{"compound": "hexagonal KPtH3", "space_group": "P6_3/mmc, no. 194", "method": "RPA@r2SCAN", "remark": "doubtful: it includes the strain energy of another functional's geometry", "formation energy [eV per atom]": -0.13}
{"compound": "tetragonal Ti5Co4Al", "space_group": "P4/mmm, no. 123", "system": "biaxially strained by -1% in the (110) plane", "method": "EAM (force field)", "remark": "doubtful: it relaxed to a cell whose proportions differ from the given one's by over 8%", "volume [Å³ per atom]": 14.7}
{"compound": "KHgH3", "space_group": "Pm-3m", "method": "HSE12s", "density of states within about 0.2 eV of the Fermi level [states/eV per atom]": 0.101}
{"compound": "tetragonal Ti3NbRu3Co", "space_group": "P4mm, no. 99", "method": "MACE-MPA-0 (machine-learned potential)", "shear modulus (Hill average) [GPa]": 68.48, "Young's modulus (Hill average) [GPa]": 185.5, "elastic constant C11 [GPa]": 350.2, "elastic constant C12 [GPa]": 127.8, "elastic constant C13 [GPa]": 168.5, "elastic constant C33 [GPa]": 282.1}